1. Al(Me-amd)I adsorbed on Al-terminated NiAl(100), Me-amd: N,N'-dimethylacetamidinate: rev-vdW-DF2 (remark: some starts fell apart, so it may be short-lived) work function change upon adsorption at one adsorbate per 1.0 nm² 0.11 eV, ω_max of the adsorbate (harmonic) 3005 cm⁻¹
2. adsorbed H atom on the Al-terminated Al₃Ta(110) surface precovered with 9.3 C atoms/nm², supercell area of 1.4 nm²: rev-vdW-DF2 (remark: the surface itself rearranges; the layer rearranges into a lower form than its reference; the layer has a lower arrangement that the search missed; the search may have missed a lower arrangement of the layer; may include a further rebuilding of the surface) ΔΦ (after minus before adsorption) -0.11 eV, ω_max of the adsorbate (harmonic) 1225 cm⁻¹